Simulation summary

Compound	Case	Functional	Remark	top harmonic frequency among the H vibrations [cm^-1]	Bader net charge on hydrogen [e]
H_O in a-InGaZnO₄ (cooling rate 270 K/ps)	q = -1, d(H–Zn) = 1.55 Å, 1.88 Å, d_min(H···O) = 2.43 Å	r²SCAN	a learned potential made the glass; this method's wavenumbers just missed their lab check	1852	-0.40